First-principles data

a shorted capacitor of polar (Pca21) Hf0.5Zr0.5O2 (111) between Ru(0001) electrodes, 6 cation planes thick, ordered alloy, hcp Ru strained to fit the film, abrupt single-domain model, polarization counted from cubic fluorite, with Nb in place of all the outermost cations and 1/2 O added for each outermost cation at its top interface, polarized away from the top interface, at the interface that the polarization points toward
functional: r2SCAN+rVV10
remark: not checked against measurements
areal density of contacts from the film's Hf to the electrode's Ru: 13.3 per nm²
shortest length of contacts from the film's Hf to the electrode's Ru: 2.97 Å
mean length of contacts from the film's Hf to the electrode's Ru: 3.28 Å